Simulation summary

La3AlTe6 in Cmc21
functional: r2SCAN + SOC
r2SCAN gap with the coupling: 1.34 eV